cubic LaYAl₂ in Fm-3m, #225, zinc atom occupying an aluminum lattice site, 1 out of 16
functional: BEEF-vdW
density of states within about 0.4 eV of the Fermi level: 0.522 states/eV per atom

Cu₂Sb₂Se₅, neutral selenium-on-copper antisite defect in a sheet, 36-atom host supercell
functional: r²SCAN
density of states within about 0.4 eV of the Fermi level: 0.490 states/eV per atom

tetragonal BaNb₇O₉ in P4/mmm, #123, cadmium atom occupying a niobium lattice site (site 1 of 3), 1 out of 14
functional: optB86b-vdW
remark: doubtful
density of states within about 0.4 eV of the Fermi level: 0.258 states/eV per atom

orthorhombic RuWO₅ in Pmma, #51, neutral interstitial fluorine, 28-atom host supercell
functional: PBEsol
density of states within about 0.4 eV of the Fermi level: 0.225 states/eV per atom

trigonal W₂Mo₄C₅Si in P3m1, #156
functional: MS-PBEl
density of states within about 0.4 eV of the Fermi level: 0.333 states/eV per atom

rhombohedral Sr₂RhGa in R3m, #160, tin atom occupying a gallium lattice site, 1 out of 7
functional: r²SCAN
density of states within about 0.4 eV of the Fermi level: 0.742 states/eV per atom

rock-salt plutonium telluride, lutetium atom occupying a plutonium lattice site, 1 out of 16
functional: r²SCAN
density of states within about 0.4 eV of the Fermi level: 1.313 states/eV per atom
spin polarisation near the Fermi level: 82.30 %
net spin moment of the cell: 88.1 μB
largest spin moment on one atom: 5.415 μB

Ba2FeBiO6 in I4/mmm, neutral O vacancy, 30-atom cell
functional: r2SCAN+rVV10
remark: not the ground state
density of states within about 0.4 eV of the Fermi level: 0.098 states/eV per atom
spin polarisation near the Fermi level: 62.85 %
net spin moment of the cell: 11.03 μB
largest spin moment on one atom: 3.338 μB

tetragonal TiNbCo₄Al₂ in P-4m2, #115, zirconium atom occupying a niobium lattice site, 1 out of 4
functional: SG4
density of states within about 0.4 eV of the Fermi level: 0.803 states/eV per atom

tetragonal Mg₃Pd₁₂Al in P4/mmm, #123, neutral palladium-site vacancy (site 5 of 5), 32-atom host supercell
functional: mBEEF
density of states within about 0.4 eV of the Fermi level: 0.747 states/eV per atom

tetragonal RhSn₂ in I4/mcm, #140, silver atom occupying a rhodium lattice site, 1 out of 8
functional: rev-vdW-DF2
density of states within about 0.4 eV of the Fermi level: 0.400 states/eV per atom

cubic Ti₆IrPd in Pm-3, #200
functional: rev-vdW-DF2
density of states within about 0.4 eV of the Fermi level: 1.371 states/eV per atom